First-principles data

## BN (F-43m), Be on B's site next to Si on B's site, charge 0, atom: Si with 4 N at 1.65 to 1.69 Å, part of the defect
PBEsol ΔSCF on r2SCAN geometries results
remark: such values missed their lab check; the frozen core may make Si's shifts 10 to 20% too large
Si 2p BE shift referenced to the silicon-on-boron defect with charge +1: -0.81 eV

## SiO2/Si3N4, Si atom (bonded to 3 N at 1.72 to 1.75 Å and 1 Se at 2.29 Å; bonded to the added Se; 6.0 Å into the amorphous Si3N4 from the other interface) at an N dangling bond (backed by two Si) with Se in place of the N (charge +1; spin moment 1 μB; 5.5 Å into the amorphous Si3N4 from the interface) in a stack
r2SCAN ΔSCF on HSE06 geometries results
remark: atoms' shifts narrowly missed their lab check; one small model of the interface; the mean of any spin-split line; the frozen core made Si's shifts 12% too large in test molecules
E_B − ⟨E_B⟩ for Si 2p (average taken inside the amorphous Si3N4 without the defect): 0.86 eV

## SiO2 on Si0.75Ge0.25(001) strained to Si, Si atom (bonded to 3 O at 1.63 to 1.65 Å and 1 Si at 2.38 Å; 2.2 Å from the defect's centre; 0.1 Å into the amorphous SiO2 from the interface) at a Si vacancy (charge 0; 2.0 Å into the Si0.75Ge0.25 from the interface) in a stack
PBEsol ΔSCF on HSE06 geometries results
remark: atoms' shifts narrowly missed their lab check; one small model of the interface; the alloy is an ordered stand-in; atoms move off their sites; the frozen core made Si's shifts 12% too large in test molecules
Si 2p core-level shift relative to the same atom in the defect-free structure: 0.81 eV
initial-state Si 2p binding energy shift relative to the same atom in the defect-free structure: 0.35 eV
final-state term of ΔE_B(Si 2p) relative to the same atom in the defect-free model: 0.46 eV

## SiO2 on silicon(001) strained 1.5% in biaxial tension, Si atom (bonded to 3 Si at 2.35 to 2.52 Å; 2.1 Å from the defect's centre; 8.6 Å into the Si from the interface) at a Si vacancy (charge 0; 7.6 Å into the Si from the interface) in a stack
PBEsol ΔSCF on HSE06 geometries results
remark: atoms' shifts narrowly missed their lab check; one small model of the interface; the frozen core made Si's shifts 12% too large in test molecules
Si 2p binding energy minus its mean over interior atoms of the silicon without the defect: 0.14 eV
Si 2p initial-state shift with respect to the average binding energy in the interior of the silicon without the defect: 0.50 eV
Si 2p XPS shift, screening part (ref. average peak position inside defect-free silicon): -0.36 eV